Simulation summary

With scalar-relativistic ωB97M-V, we obtain for the Ti–Ru pair (neutral atoms, isolated) (lowest-energy electronic solution found, vs. two non-interacting atoms) (remark: not checked against measurements) an interaction energy (0.25 Å apart) of 9977.2 eV, an interaction energy (0.3 Å apart) of 6636.4 eV, an interaction energy (0.35 Å apart) of 4438.5 eV, an interaction energy (0.4 Å apart) of 3091.0 eV, an interaction energy (0.45 Å apart) of 2222.6 eV and an interaction energy (0.5 Å apart) of 1634.6 eV. Calculations on InIrLi2 in F-43m, no. 216 with r²SCAN (remark: not checked against measurements) yield a share of the projected density of states at the Fermi level (In p orbitals) of 36 %. With r2SCAN-D4//PBE0-D3(BJ), we obtain for the gas-phase reaction AlEt3(OMe2) → AlEt3 + Me2O (remark: this method missed its lab check) a bond dissociation enthalpy at 298 K of 83.3 kJ/mol. Calculations on wurtzite Al0.67Sc0.33N carrying Be on the cation sublattice at 4.17% site occupancy and O on the anion sublattice at 4.17% site occupancy (σ = 0, single SQS configuration, Al30Sc16Be2N46O2) with LDA (remark: the same calculation in r2SCAN+rVV10 missed its lab check) yield an optical permittivity perpendicular to c of 5.29 and an optical permittivity along c of 5.59. Calculations on the second transition state in the aqueous cleavage of the Si-O bond of SiF3-OSi(CH3)3 (a cluster model of a silylated oxide or low-k film) by water (helped by H3PO4) (3 further explicit waters, etchant at 1 mol/L, associative path; at this point: H transfer) with ωB97M-V/SMD//B3LYP-D4 yield a Si-O Wiberg bond order (bond to the leaving group) of 0.72, an intrinsic atomic orbital charge on the central Si of 2.00 e and an intrinsic atomic orbital charge on the leaving O of -1.01 e. With r2SCAN+rVV10, we obtain for the reaction O-ZnEt* + H2O → O-Zn(OH)* + C2H6 (co-reactant's ligand exchange; following O-H* + ZnEt2 → O-ZnEt* + C2H6; the grafted Zn is bonded to one O and one OH of the surface) on hydroxylated wurtzite ZnO(0001) with 5.6 bridging OH/nm² (surface supercell of 1.08 nm²) (remark: the polar slab has an unscreened field) a zero-point correction to the activation barrier (from the adsorbed state) of -0.13 eV, a zero-point correction to the transition-state energy (relative to the separated reactants) of 0.02 eV, a zero-point correction to the adsorption energy before reaction of 0.15 eV and a zero-point correction to the reaction energy (from the separated reactants to the separated products) of 0.13 eV. With rev-vdW-DF2//r2SCAN+rVV10, we obtain for the reaction O-[C4H12NSi]* + WCl5 → O-WCl4* + [C4H12NSi]Cl at a full inhibitor layer of bis(dimethylamino)dimethylsilane (bound by SiMe2(NMe2)2 + H* → SiC4H12N* + C2H7N; 2.1 per nm²) on amorphous SiO2 with 4.1 OH per nm² (1.45 nm² cell) (remark: not checked against measurements; one patch of a glass that a learned potential made; the slab has a lower form) a transition-state energy (relative to the separated reactants) of 1.94 eV, an activation barrier (from the adsorbed state) of 2.89 eV, a reaction energy (from the separated reactants to the adsorbed products) of 0.39 eV and a reaction energy (from the separated reactants to the separated products) of 0.24 eV. With B2GP-PLYP-D3(BJ)//ωB97X-D3(BJ), we obtain for the gas-phase dissociative ionization e⁻ + i-C3F7I → CF3CICF3⁺ + F + 2 e⁻ (parent molecule: heptafluoro-2-iodopropane) (remark: this method's mean absolute error is over its lab check's limit) a thermochemical threshold energy at 0 K of 13.52 eV. With optB88-vdW//rev-vdW-DF2, we obtain for SiI3CH2CHCH2 adsorbate on Si-terminated RhSi(011) with the MnP structure (lattice axes b < a < c) (remark: the same calculation in rev-vdW-DF2 missed its lab check) an adsorption energy (negative if bound) of -1.59 eV and a formation energy (against CH4(g), SiH4(g), HI(g) and H2(g)) of -0.88 eV. Calculations on Mo(CO)6 adsorbed on a full inhibitor layer of butyl(dimethylamino)dimethylsilane (bound by SiMe2(nBu)(NMe2) → SiC8H20N* + ½ H2; 2.0 per nm²) on bare W(110) (1.48 nm² cell, gas at 10 Pa) with transition-state theory on r2SCAN+rVV10 (remark: not checked against measurements; it binds more strongly between the inhibitors; with estimated vibrations) yield a log10 of the equilibrium fractional coverage by the intact molecule, ignoring reactions (250 °C) of -7.9. Calculations on the gas-phase dissociative ionization e⁻ + RhCp(chd) → RhCp + chd⁺ + 2 e⁻ (chd: 1,3-cyclohexadiene) with PBE0-D3(BJ)//ωB97X-D3(BJ) (remark: not checked against measurements) yield a thermochemical threshold energy at 0 K of 11.14 eV. With harmonic transition-state theory on rev-vdW-DF2, we obtain for CH2NH2 dissociation into CH2 and NH2 on the Si-terminated (011) surface of PtSi (lattice axes b < a < c) (remark: this method missed its lab check on barriers) a log10 of the forward rate constant in s⁻¹ (200 °C) of 6.5, a log10 of the forward rate constant in s⁻¹ (300 °C) of 7.7, a log10 of the forward rate constant in s⁻¹ (400 °C) of 8.6 and a log10 of the backward rate constant in s⁻¹ (300 °C, per site at unit coverages) of 2.2. With HSE06 on r2SCAN+rVV10 geometries, we obtain for Si-doped polar orthorhombic HfO2 (Pca2₁) with Si on 6.25% of cation sites (-1% biaxially strained (001) film, disorder represented by a single Hf30Si2O64 SQS, concerted polarization flip, polar and spacer layers exchanging roles) (remark: not checked against measurements) a switching barrier of 40.9 meV per formula unit. With r²SCAN, we obtain for a free-standing 2.38 nm thick (0001) film of Os in P63/mmc, no. 194 (thickness of 11 atomic planes) a relaxed interlayer spacing (layers 1 and 2 from the top) of 2.079 Å, a relaxed interlayer spacing (layers 2 and 3 from the top) of 2.160 Å and a relaxed interlayer spacing (layers 3 and 4 from the top) of 2.178 Å. Calculations on scission of TiF4* into TiF3* and F* on γ-TiAl(110) terminated by Al with rev-vdW-DF2 (remark: this method puts whole depositions too far uphill) yield a reaction energy (each species adsorbed separately) of 0.86 eV. Calculations on the Mo2N (fcc metal with ordered N in half of its octahedral holes)(001) / hcp Ru(0001) junction (stack given from the bottom upwards, 6:17 matched surface cells, coherency strain up to 1.8%, azimuthal misorientation 4° between successive crystals' close-packed rows) with PBEsol + Landauer transport (remark: the same calculation in r2SCAN missed its lab check on sharp joins of pure metals; an idealized interface) yield a specific resistance of 1.95 fΩ m², a mean electron reflection probability (incident from the lower Mo2N) of 51.3 %, a mean electron reflection probability (incident from the upper Ru) of 80.0 % and a Landauer conductance per area of 0.3360 ×10¹⁵ S/m².